CsKHfTe3 (space group Cmcm) by DFT-PBE => formation energy -0.94 eV/atom
NaSrAu2Sb2 (space group P3m1), nonmagnetic calculation by r²SCAN+rVV10 => formation energy -0.66 eV/atom
BaZn2(PO4)2 (space group C2), no spin by DFT (r2SCAN) => formation energy -2.49 eV/atom
Cs2AlIO6 (space group Fm-3m) by r²SCAN+rVV10 => formation energy -1.20 eV/atom
MnNbF6 (space group Fm-3m) by r²SCAN+U+rVV10 => formation energy -3.11 eV/atom
BaLu2Se4 (space group P2/m) by HSEsol => formation energy -2.15 eV/atom
TlFeF6 (space group Fm-3m) by DFT (r2SCAN) => formation energy -2.26 eV/atom
RbAg (space group Pm-3m) by r²SCAN+rVV10 => formation energy 0.20 eV/atom
BaSm2CoO5 (space group Immm) by r²SCAN+U => formation energy -3.08 eV/atom
LiCrO(SO4) (space group P-1) by r²SCAN+U => formation energy -1.93 eV/atom
Hf2Be3Ga (space group R-3m), nonmagnetic calculation by DFT (r2SCAN) => formation energy -0.23 eV/atom
Co3O2(BO3) (space group P2/m) by r²SCAN+U => formation energy -1.64 eV/atom
Ba2CuTeO6 (space group C2/m) by r²SCAN+rVV10 => formation energy -2.08 eV/atom
Sc5Ti3Rh2Cd2 (space group F-43m), nonmagnetic calculation by DFT (r2SCAN) => formation energy -0.31 eV/atom
Mg2Ni6B (space group P4/mmm) by DFT (r2SCAN) => formation energy -0.20 eV/atom
SrAcInO4 (space group C2/m) by DFT (r2SCAN) => formation energy -2.80 eV/atom
SrCu2O2 (space group I41/amd) by DFT-PBE => formation energy -1.37 eV/atom
K2AgCoF6 (space group C2/m) by r²SCAN+U => formation energy -2.38 eV/atom
PtAu2Cl4 (space group C2/m) by r²SCAN+D4 => formation energy -0.42 eV/atom
Ba4Mg2Fe2O11 (space group Amm2) by DFT (r2SCAN) => formation energy -2.41 eV/atom
Ag2CaSiS4 (space group I-42m) by r²SCAN+rVV10 => formation energy -0.95 eV/atom
Ac2CoTiO6 (space group Fm-3m) by r²SCAN+U => formation energy -3.23 eV/atom
bismuth nickel manganese oxide (Bi2NiMnO6) (space group R3) by r²SCAN+U => formation energy -1.50 eV/atom
RbCl3 (space group P4/mmm) by r²SCAN+rVV10 => formation energy -1.20 eV/atom
LiOsWO6 (space group P312) by DFT (r2SCAN) => formation energy -1.84 eV/atom
KLi2BaTe4 (space group I4mm) by DFT (r2SCAN) => formation energy -1.24 eV/atom
Mg4V5O9 (space group C2/m) by r²SCAN+U => formation energy -2.53 eV/atom
Ni6GeBi3S4 (space group Cm) by r²SCAN+rVV10 => formation energy -0.33 eV/atom
RbAgHgTe2 (space group P3m1) by HSEsol => formation energy -0.53 eV/atom
CsCrBr2Cl (space group P4/mbm) by r²SCAN+U+rVV10 => formation energy -1.55 eV/atom
LuYH4 (space group P4/mmm) by DFT (r2SCAN) => formation energy -0.78 eV/atom
LiPt2 (space group P63/mmc) by DFT (r2SCAN) => formation energy -0.40 eV/atom